Calculated properties

SbSeCl (P63mc), sheet, 3 layers by DFT-LDA (remark: doubtful) -> electron affinity 6.43 eV
Cu4Pd4Mn (#139) by MACE-MPA-0 (machine-learned potential) (remark: without LO-TO splitting) -> maximum zone-center phonon frequency (no LO-TO splitting) 231 cm^-1
Pd6BaSi4 (#187), neutral vacant silicon site (9-fold site), periodic cell with 33 atoms by r²SCAN -> mean outward displacement of first-shell atoms from the defect site 0.022 Å, maximum change in position of a host atom 0.041 Å
CuAu3Hf2, (110) film, with a thickness of about 7 Å by GGA-PBEsol -> unit cell dimension a 4.902 Å, unit cell dimension b 8.593 Å, average distance from each atom to its closest neighbor 2.770 Å, geometric thickness (center to center of the outermost atoms) 4.998 Å
Mo2ZrSe4Te2, neutral vacant molybdenum site (next to 3 Se and 3 Te) in a sheet, pure-element reservoirs, 27-atom supercell by DFT-LDA (remark: doubtful: it includes the strain energy of another functional's geometry) -> formation energy 3.09 eV
Al2Ba3GeSi (#15) by BEEF-vdW -> computed VBM–CBM gap 0.00 eV
TaCoBa4O8 (#65), substitutional cesium impurity at the barium site (site 2 of 2), substituted fraction x = 1/12 by r²SCAN -> total spin magnetic moment of the cell 11 μ_B, largest local spin magnetic moment μ_spin 3.011 μ_B
Cu3Ag7 (#123) by EAM (force field) -> GH 30.75 GPa, Hill-averaged Young's modulus 84.56 GPa, C11 151.3 GPa, C12 77.94 GPa, C13 107.3 GPa, C33 127.4 GPa